Calculated properties

Crystal	Space group	Theory	Result
Mn3NiCu2O8	R-3m	r²SCAN+U	log moment slope with log volume 0.92; hydrostatic bulk modulus 172 GPa
RaPaP2O8	C2/c	HSE	computed least direct gap 3.37 eV
CuPd5Ti2	I4/mmm	r²SCAN	permittivity at 633 nm (ε1) 1.5; permittivity at 633 nm (ε2) 48
Sn2OsNiNb2	I-42d	r²SCAN shifted to the HSE06 gap	refractive index at long wavelengths 4.74; electronic permittivity 22.5; refractive index at 589 nm 5.22; birefringence at long wavelengths 0.009; birefringence at 589 nm 0.699; onset of direct absorption at 1 per μm 1.23 eV
PdGeRuO6	P42nm	r²SCAN	energy above hull 26 meV/atom; cohesive energy 4.63 eV/atom; density 6.80 g/cm³
C16H12F3NO3	P-1	r²SCAN+rVV10	distance to the next valence band 0.05 eV
Ca3Pd4Sn4	Immm	r²SCAN	nearest neighbours (Pd–Sn) 2.63 Å; nearest neighbours (Ca–Sn) 3.26 Å; nearest neighbours (Ca–Pd) 3.32 Å
RbTlSe5	Cm	r²SCAN + spin-orbit coupling	valence spin splitting 0.00 meV; valence spin splitting coefficient α 0.15 eV Å; conduction spin splitting 67 meV
BaSr3In3	R-3m	r²SCAN	elastic constant (C11) 45.7 GPa; elastic constant (C12) 14.5 GPa; elastic constant (C13) 12.5 GPa; elastic constant (C33) 50.2 GPa; elastic constant (C44) 13.4 GPa; elastic constant (C14) 4.0 GPa
CuMnCl5	C2/c	r²SCAN+U+rVV10	field gradient Vzz (Cu) -13.5 ×10²¹ V/m²; field gradient's asymmetry (Cu) 0.04; quadrupole coupling size (Cu) 71.7 MHz; highest NQR line (Cu) 35.9 MHz; field gradient Vzz (Mn) 4.33 ×10²¹ V/m²; field gradient's asymmetry (Mn) 0.22
Ti5Ba6OS15	C2221	r²SCAN	volume 23.5 Å³/atom
TiScLa2O6	P21/c	r²SCAN+U	magnetisation 0.090 T
ZnPd6Ba2Ge	C2/m	r²SCAN	formation energy -0.60 eV/atom
Mg2ZrIn4Sn	I4/mmm	r²SCAN	electrons per atom (filled shells, Zr 4d) 3.3; band centre from the Fermi level (filled shells, Zr 4d) -1.62 eV; electrons per atom (filled shells, In 5s) 1.3; band centre from the Fermi level (filled shells, In 5s) -5.50 eV; electrons per atom (filled shells, In 5p) 2.3; band centre from the Fermi level (filled shells, In 5p) -3.25 eV
BiSc3B4O12	R32	r²SCAN shifted to the HSE06 gap	refractive index at long wavelengths 1.91; electronic permittivity 3.65; refractive index at 589 nm 1.95; birefringence at long wavelengths 0.068; birefringence at 589 nm 0.072; Abbe number 36
Co2Ni4Pt3	C2/m	r²SCAN	mean Bader basin volume (Co) 10.0 Å³; mean Bader basin volume (Ni) 10.3 Å³; mean Bader basin volume (Pt) 16.6 Å³